formula; space group; case; functional; remark; result
individual Ir atom on the (100) surface of Nb; -; -; transition-state theory on PBEsol with r2SCAN+rVV10's prefactor; the same calculation in r2SCAN+rVV10 missed its lab check on barriers; "adatom hop rate per path along the easy diffusion direction at 25 °C 1.1e-23 s⁻¹; adatom hop rate per path along the easy diffusion direction at 100 °C 1.4e-16 s⁻¹; adatom hop rate per path along the easy diffusion direction at 250 °C 1.7e-08 s⁻¹; adatom hop rate per path along the easy diffusion direction at 400 °C 0.00053 s⁻¹"
CH3CH2CH2(a) → CH3CH2CH(a) + H(a) on the Rh(100) facet; -; -; r2SCAN+rVV10//rev-vdW-DF2; the same calculation in rev-vdW-DF2 missed its lab check; forward activation barrier from the adsorbed reactant 0.24 eV
bare (010) face of beta-Ga2O3; -; "surface Ga atom (bonded to 3 O, and to O of the adsorbate; 0.4 Å below the adsorbate-free surface's top heavy atom) beside intact adsorbed HCOOH, coverage 0.73 per nm²"; r2SCAN ΔSCF on r2SCAN+rVV10 geometries; "its lab check passed, but had no case like this; the surface is metastable, as it has a lower form; at best metastable, as a reacted form is lower; a bond of the surface opens"; "binding energy offset of the gallium 2p3/2 photoemission peak from the substrate's own peak 0.25 eV; initial-state part of BE(Ga 2p3/2) − BE(substrate Ga 2p3/2) 0.22 eV; final-state (screening) contribution to the Ga 2p3/2 binding energy shift from the substrate line 0.03 eV"
zero-bias MIM junction of FE ZrO2(111) (Pca2_1) with Ru(0001) on both sides; -; 6 cation planes thick, hcp Ru strained to fit the film, abrupt single-domain model, polarization counted from cubic fluorite, with 1/2 O added and 1/2 H added for each outermost cation at its top interface, polarized toward the top interface; r2SCAN+rVV10; not checked against measurements; Pz(film center)/Pz(bulk) 127 %
reaction 1/11 Mo5Si3(s) + MoI4(g) → 16/11 MoI2(s) + 3/11 SiI4(g); -; -; RPBE//rev-vdW-DF2; this method missed its lab check, putting depositions too far uphill; "E_elec(products) − E_elec(reactants) -0.81 eV; Gibbs free energy change at 200 °C for gaseous reactants and products each at 1 bar 0.10 eV; Gibbs free energy change at 300 °C for gaseous reactants and products each at 1 bar 0.27 eV; Gibbs free energy change at 400 °C for gaseous reactants and products each at 1 bar 0.45 eV"
Sn_Ti defect 0.8 Å beneath the Si/Ti-terminated (210) surface of TiSi; -; axes b < c < a, Sn relaxes off the site; rev-vdW-DF2; this method missed its lab check on pure metals; "E_f(Sn_Ti) with μ_Sn from solid α-Sn and μ_Ti from solid Ti 2.16 eV; solute segregation energy (zero at the corresponding site 5.1 Å deep, negative where this site is more stable) -2.40 eV"
bare InP(110); -; "band of the rock of CH3 bonded to N (the lower in wavenumber of 2 such; 3 modes per cell) at the reacting site after the step SiMe3(NMe2) → SiMe3* + NMe2*, 1.5 nm² cell"; rev-vdW-DF2; the product may have lower forms; mean harmonic wavenumber weighted by IR intensity 1082 1/cm
surface-hydroxylated (0001) α-Al2O3 (areal density of bridging OH = 15.3 nm⁻²); -; "O atom (in a molecule with no bond to the surface; bonded to C; one of 6 alike) of intact adsorbed dicobalt hexacarbonyl tert-butylacetylene, coverage 0.73 per nm²"; r2SCAN ΔSCF on r2SCAN+rVV10 geometries; its lab check passed, but had no case like this; initial-state part of BE(O 1s) − BE(substrate O 1s) 4.40 eV
α-cristobalite SiO2(101) surface with 4.9 single silanol groups per nm²; -; band of the antisymmetric C-H stretch of CH3 bonded to Si (6 modes per cell) at the reacting site before the step O-SiMe3* + ZnEt2 → O-ZnEt* + SiMe3Et (earlier: SiMe3(NMe2) binds at O-H and loses NMe2 as HNMe2), 1.6 nm² cell; DFT (PBEsol); -; bond length averaged over the stretching bonds 1.104 Å
CH3CH2I* → CH3CHI* + H* on acac-precovered Ru(0001) (2.5 acac/nm²); -; 1.59 nm² cell, acac: acetylacetonate; r2SCAN+rVV10//rev-vdW-DF2; "the same calculation in rev-vdW-DF2 missed its lab check on clean surfaces' barriers; the barrier may be too high, as the path starts above the reactants' lowest state"; "forward activation barrier from the adsorbed reactant 1.99 eV; reverse activation energy relative to the separately adsorbed products 1.08 eV; Ea,app (from the gas-phase reactant) 0.29 eV"
SiMe3(NMe2) adsorbed on fluorinated rutile GeO2(110), with 5.6 terminal F and 5.6 bridging F per nm²; -; coverage 0.93 per nm², intact; rev-vdW-DF2//r2SCAN+rVV10; "not checked against measurements; the gap nearly closes, so it's sensitive to the cell and method; depends on the slab's thickness"; electronic adsorption energy ΔE_ads, exothermic negative -0.98 eV
cation-terminated In0.5Ga0.5As(001) capped with Al2O3; -; "Ga atom (bonded to 1 F at 1.79 Å, 1 O at 1.89 Å and 2 As at 2.45 to 2.54 Å; bonded to the added F; 0.6 Å into the In0.5Ga0.5As from the interface) at a Ga dangling bond (backed by two As and one O) with added F (charge 0; 0.1 Å into the In0.5Ga0.5As from the interface) in a stack"; r2SCAN ΔSCF on HSE06 geometries; "atoms' shifts narrowly missed their lab check; one small model of the interface; the alloy is an ordered stand-in"; ΔEB(Ga 2p) with respect to the mean EB inside the In0.5Ga0.5As without the defect 0.26 eV
Ag; Fm-3m; dissolved Co; PBEsol on r2SCAN geometries; the same calculation in r2SCAN missed its lab check on differences between solutes; activation energy for vacancy-mediated diffusion at equilibrium, referenced to the most stable site 1.84 eV
reaction of the OH⁻ anion with SiF3–OSi(OH)3 (model compound for SiO2) that cleaves the Si–O linkage in water; -; 4 further explicit waters, etchant at 1 mol/L, associative path; ωB97M-V/SMD//B3LYP-D4; "this method missed its lab check; the vibrations don't confirm a saddle"; ΔG‡(TS1) vs. separated reactants (Si–O formation, 25 °C) -23.3 kJ/mol
amorphous 1:4:1 indium-gallium-zinc oxide; -; "Ga atom (bonded to 4 O; 3.84 Å from the defect) at an O vacancy (charge 0; the missing O was bonded to 2 Ga and 1 Zn; nearest metals Zn at 1.3 Å, Ga at 1.5 Å, Ga at 2.9 Å, Ga at 3.2 Å and Ga at 3.3 Å)"; HSE06 on r2SCAN geometries; "such values missed their lab check; a learned potential made the glass; the sign means little, as η is near 1"; nuclear quadrupole coupling constant C_Q of ⁷¹Ga 12.6 MHz
amorphous GaZnO_x (Ga/Zn = 2/1); -; "Ga atom (bonded to 5 O; to 4 O without the defect; 3.68 Å from the defect) at interstitial H (charge -1; as H on metal; nearest metals Ga at 1.6 Å, Ga at 2.0 Å, Ga at 2.5 Å, Ga at 3.1 Å and Zn at 3.4 Å)"; HSE06 on r2SCAN geometries; "such values missed their lab check; a learned potential made the glass; usually not the lowest form at this charge"; nuclear quadrupole coupling constant C_Q of ⁷¹Ga 14.7 MHz